Calculated properties

NiAl6TiO12 in R3c; r²SCAN (remark: the magnetic order is undecided); max. atomic moment: 1.62 μ_B; saturation magnetic polarisation J_s: 0.00 T; energetic preference for ferromagnetism over the lowest-lying alternative ordering: 0.0 meV per magnetic atom
V2Sb in I4/mmm; r²SCAN (remark: the magnetic order is undecided); max. atomic moment: 1.36 μ_B; saturation magnetic polarisation J_s: 0.00 T; magnitude of the spin polarization at the Fermi level: 0.00 %
Er8MnAl7O24 in P-1, No. 2; r2SCAN0 (remark: 4f moments left out; the magnetic order is undecided); max. atomic moment: 3.32 μ_B; saturation magnetic polarisation J_s: 0.12 T; energetic preference for ferromagnetism over the lowest-lying alternative ordering: 0.0 meV per magnetic atom
NiMo2O7 in P21212, No. 18; r2SCAN+U; max. atomic moment: 1.65 μ_B; saturation magnetic polarisation J_s: 0.00 T; energetic preference for ferromagnetism over the lowest-lying alternative ordering: -3 meV per magnetic atom